First-principles data

- a Si dangling bond (backed by three C) near the interface of SiO2 on the polar faces of 4H-SiC, 0.8 Å into the 4H-SiC from interface 1, the Si face, (0001), of 4H-SiC against SiO2, total charge 0, reaction: Si• + H2O → Si-OH + H: HISS + transition-state theory with a kT/h prefactor (remark: one path at one site in one model; the released atom ends up bonded, not free; not checked against measurements) log10 of the zero-point-corrected forward rate per second (at 125 °C) -2.8, log10 of the zero-point-corrected forward rate per second (at 400 °C) 3.8, log10 of the zero-point-corrected reverse rate per second (at 125 °C) -24.0, log10 of the zero-point-corrected reverse rate per second (at 400 °C) -8.7
- SiO2 on a Si(001) substrate (model #2), Si dangling bond (backed by three Si, a centre of the Pb family) near the interface, 1.2 Å into the Si from interface 2, total charge 0, reaction: Si-H + H2O → Si-OH + H2: HISS + transition-state theory with a kT/h prefactor (remark: one path at one site in one model; a route with other bond changes is lower; not checked against measurements) log10 of the zero-point-corrected forward rate per second (at 125 °C) -11.1, log10 of the zero-point-corrected forward rate per second (at 400 °C) -1.1, log10 of the zero-point-corrected reverse rate per second (at 125 °C) -15.7, log10 of the zero-point-corrected reverse rate per second (at 400 °C) -3.8